First-principles data

At the harmonic transition-state theory on RPBE//rev-vdW-DF2 level, loss of one I atom from adsorbed SiBr$_3$I to the surface, forming SiBr$_3$* and I*, on Si-terminated TiSi$_2$ (C54) (111) shows a log10 of the backward rate constant in s⁻¹ (300 °C, per site at unit coverages) of 2.1 and a log10 of the reaction probability per collision from the gas (300 °C) of -10.6.
According to harmonic transition-state theory on optB88-vdW//rev-vdW-DF2, cyclo[CH(SiI$_3$)CHCHCHCH]* → Cp* + SiI$_3$* (* = adsorbed) on Si-terminated tetragonal MoSi$_2$(112) (remark: the same calculation in rev-vdW-DF2 missed its lab check on barriers; the surface itself rearranges) has a log10 of the backward rate constant in s⁻¹ (300 °C, per site at unit coverages) of 1.3.
According to harmonic transition-state theory on rev-vdW-DF2, splitting of MoO$_2$(CH$_3$)I* into co-products MoO$_2$I* and CH$_3$* on the (110) face of molybdenum (remark: this method missed its lab check on barriers; a bond is so stretched that an adsorbate may be little more than its pieces; the barrier may be too low, as DFT didn't follow the whole path) has a log10 of the backward rate constant in s⁻¹ (300 °C, per site at unit coverages) of 5.1.
At the harmonic transition-state theory on RPBE//rev-vdW-DF2 level, the reaction CNH* → NH* + C* on Si-terminated TaSi2(10-12) (remark: the surface itself rearranges; the barrier may be far too high, as the path may not begin at the reactant's lowest pose) shows a log10 of the backward rate constant in s⁻¹ (300 °C, per site at unit coverages) of -0.6.